Calculated properties

crystal  symmetry  method  remark  mixing energy relative to ZrWSn$_{2}$S$_{8}$ and ZrWSn$_{2}$Se$_{8}$ in the C2/m structure [meV per atom]
ZrWSn$_{2}$Se$_{4}$S$_{4}$  P-1, #2  DFT-PBEsol  doubtful: the cell and its end members may not have kept one structure  -2.615